compound & symmetry & theory & average Bader charge of V [e] & average Bader charge of Ni [e] & average Bader charge of Si [e] \\
\hline
V2NiSi & P4/mmm & r²SCAN & 0.74 & -0.83 & -0.64 \\